DFT results

Cu2 S2 Si1 Te2 Zn1 [P1]
functional: r2SCAN+rVV10
bulk modulus: 72 GPa

Cu3 Fe2 Mg1 O8 [C2/m]
functional: r2SCAN+U
largest atomic moment: 3.62 μB
magnetisation: 0.00 T
size of the spin polarisation at Fermi level: 0.00 %
lead of parallel spins over the best other order: -58 meV per magnetic atom

H2 Rh2 Zn1 [I4/mmm]
functional: r2SCAN, with independent particles
film's extinction coefficient k at 193 nm: 1.28
film's refractive index n at 193 nm: 2.38
thickness for an optical density of 3 at 193 nm: 81 nm

ordered Ga0.2Al0.8Sb [I-4], temperature: 300
functional: DFT (r2SCAN)
lattice thermal conductivity in its best direction at 300 K by the Boltzmann equation in r2SCAN: 40.33 W/(m K)
mean lattice thermal conductivity with one isotope of each element at 300 K by the Boltzmann equation in r2SCAN: 40.83 W/(m K)
share of the heat-carrying phonons' scattering that is by four-phonon collisions at 300 K by the Boltzmann equation in r2SCAN: 13.6 %
free path beyond which half of the heat is carried at 300 K by the Boltzmann equation in r2SCAN: 780.7 nm
lattice thermal conductivity along a at 300 K by the Boltzmann equation in r2SCAN: 40.33 W/(m K)
lattice thermal conductivity along b at 300 K by the Boltzmann equation in r2SCAN: 40.33 W/(m K)